Calculated properties

transition-state theory on optB88-vdW//r2SCAN+rVV10 run on a-Al2O3 (7.2 OH/nm²), reaction OH* + imidazole → N2C3H3* + H2O, supercell area 1.11 nm², p_gas = 10 Pa (remark: not checked against measurements; one patch of a glass that a learned potential made; other bonds change too; the slab has a lower form) finished: Arrhenius activation energy for desorption of the gaseous product at 250 °C = 0.85 eV, log10 of the first-order rate constant for desorption of the gaseous product in s⁻¹ at 250 °C = 8.2
transition-state theory on rev-vdW-DF2//r2SCAN+rVV10 run on clean Cu(111) surface, reaction C6H4N3* + H2O → benzotriazole + OH* at a full inhibitor layer of benzotriazole (bound by benzotriazole → C6H4N3* + ½ H2; 4.7 per nm²), supercell area 1.48 nm², p_gas = 10 Pa (remark: r2SCAN+rVV10 missed its lab check on layers' densities and losses; other bonds change too) finished: Arrhenius activation energy for desorption of the gaseous product at 250 °C = 0.99 eV, log10 of the first-order rate constant for desorption of the gaseous product in s⁻¹ at 250 °C = 9.3
transition-state theory on ωB97M-V//r2SCAN+rVV10 run on a-HfO2 (6.7 OH/nm²), reaction O-H* + SiMe3(NMe2) → O-SiMe3* + HNMe2 (SiMe3(NMe2) = (dimethylamino)trimethylsilane), supercell area 1.19 nm², p_gas = 10 Pa (remark: not checked against measurements; one patch of a glass that a learned potential made; other bonds change too) finished: Arrhenius activation energy for desorption of the gaseous product at 250 °C = 0.60 eV, log10 of the first-order rate constant for desorption of the gaseous product in s⁻¹ at 250 °C = 10.9
transition-state theory on ωB97M-V//r2SCAN+rVV10 run on a-SiO2 (4.1 OH/nm²), reaction [C2H3O2]* + Mo(cht)(CO)3 → [C2H3O2]Mo(cht)(CO)2* + CO (Mo(cht)(CO)3 = tricarbonyl(cycloheptatriene)molybdenum) at a full inhibitor layer of acetic acid (bound by AcOH + OH* → C2H3O2* + H2O; 3.4 per nm²), supercell area 1.45 nm², p_gas = 10 Pa (remark: not checked against measurements; one patch of a glass that a learned potential made; the slab has a lower form; with estimated vibrations) finished: Arrhenius activation energy for desorption of the gaseous product at 250 °C = 0.17 eV, log10 of the first-order rate constant for desorption of the gaseous product in s⁻¹ at 250 °C = 12.0
transition-state theory on rev-vdW-DF2//r2SCAN+rVV10 run on amorphous MoO3 slab with a surface OH density of 4.1 per nm², modeling the native oxide on molybdenum, reaction O-H* + Ru(EtCp)2 → O-Ru(EtCp)* + EtCpH (Ru(EtCp)2 = bis(ethylcyclopentadienyl)ruthenium), supercell area 1.46 nm², p_gas = 10 Pa (remark: not checked against measurements; one patch of a glass that a learned potential made) finished: Arrhenius activation energy for desorption of the gaseous product at 250 °C = 1.00 eV, log10 of the first-order rate constant for desorption of the gaseous product in s⁻¹ at 250 °C = 9.1
transition-state theory on HSE06-D3(BJ)//r2SCAN+rVV10 run on a-Si3N4 slab terminated by NH2 (4.3 nm⁻²) and NH (4.3 nm⁻²), reaction N-H* + HfCl4 → N-HfCl3* + HCl at a full inhibitor layer of butanal (bound by butanal → C4H8O*; 0.9 per nm²), supercell area 1.16 nm², p_gas = 10 Pa (remark: not checked against measurements; its edge-sharing tetrahedra may be unusually reactive; one patch of a glass that a learned potential made; the slab has a lower form; with estimated vibrations) finished: Arrhenius activation energy for desorption of the gaseous product at 250 °C = 0.40 eV, log10 of the first-order rate constant for desorption of the gaseous product in s⁻¹ at 250 °C = 11.9
transition-state theory on rev-vdW-DF2//r2SCAN+rVV10 run on bare W(110), reaction [O]* + Mo(CO)6 → [O]Mo(CO)5* + CO at a full inhibitor layer of CF3COOH (bound by CF3COOH → C2OF3* + O* + ½ H2; 3.4 per nm²), 1.48 nm² cell, gas at 10 Pa (remark: not checked against measurements; with estimated vibrations) finished: Arrhenius activation energy for desorption of the gaseous product at 250 °C = 0.74 eV, log10 of the first-order rate constant for desorption of the gaseous product in s⁻¹ at 250 °C = 10.9
transition-state theory on HSE06-D3(BJ)//r2SCAN+rVV10 run on a-TiO2 (4.1 OH/nm²), reaction C4H9S* + H* → BuSH at a full inhibitor layer of butanethiol (bound by BuSH + OH* → C4H9S* + H2O; 2.7 per nm²), 1.46 nm² of surface per supercell (remark: r2SCAN+rVV10 missed its lab check on layers' densities and losses; one patch of a glass that a learned potential made; the reference surface relaxed to a lower form) finished: Arrhenius activation energy for desorption of the gaseous product at 250 °C = 1.00 eV, log10 of the first-order rate constant for desorption of the gaseous product in s⁻¹ at 250 °C = 8.0
transition-state theory on rev-vdW-DF2//r2SCAN+rVV10 run on Cu2O(100) with 5.6 bridging OH per nm² (a model of copper's native oxide), reaction O-H* + Ru(dmpd)2 → O-Ru(dmpd)* + Hdmpd (Ru(dmpd)2 = bis(2,4-dimethylpentadienyl)ruthenium), 1.43 nm² cell, gas at 10 Pa (remark: not checked against measurements) finished: Arrhenius activation energy for desorption of the gaseous product at 250 °C = 0.81 eV, log10 of the first-order rate constant for desorption of the gaseous product in s⁻¹ at 250 °C = 11.6
transition-state theory on rev-vdW-DF2//r2SCAN+rVV10 run on a-Ta2O5 (4.7 OH/nm²), reaction O-H* + Ru(EtCp)2 → O-Ru(EtCp)* + EtCpH (Ru(EtCp)2 = bis(ethylcyclopentadienyl)ruthenium) at a full inhibitor layer of acetylacetone (enol) (bound by Hacac + OH* → C5H7O2* + H2O; 3.1 per nm²), less one molecule per cell,, supercell area 1.27 nm², p_gas = 10 Pa (remark: not checked against measurements; one patch of a glass that a learned potential made; the slab has a lower form; with estimated vibrations) finished: Arrhenius activation energy for desorption of the gaseous product at 250 °C = 1.18 eV, log10 of the first-order rate constant for desorption of the gaseous product in s⁻¹ at 250 °C = 8.3
transition-state theory on ωB97M-V//r2SCAN+rVV10 run on m-ZrO2(-111) hydroxylated with 4.5 bridging OH nm⁻², reaction O-H* + Hf(MeCp)2Me(OMe) → O-Hf(MeCp)2Me* + MeOH (Hf(MeCp)2Me(OMe) = methoxo(methyl)bis(methylcyclopentadienyl)hafnium), supercell area 1.33 nm², p_gas = 10 Pa (remark: not checked against measurements) finished: Arrhenius activation energy for desorption of the gaseous product at 250 °C = 0.75 eV, log10 of the first-order rate constant for desorption of the gaseous product in s⁻¹ at 250 °C = 9.9
transition-state theory on optB88-vdW//r2SCAN+rVV10 run on clean Mo(110) surface, reaction [O]* + Mo(CO)6 → [O]Mo(CO)5* + CO at a full inhibitor layer of pivalic acid (bound by tBuCOOH → C5H9O* + O* + ½ H2; 2.6 per nm²), supercell area 1.54 nm², p_gas = 10 Pa (remark: not checked against measurements; with estimated vibrations) finished: Arrhenius activation energy for desorption of the gaseous product at 250 °C = 1.35 eV, log10 of the first-order rate constant for desorption of the gaseous product in s⁻¹ at 250 °C = 6.0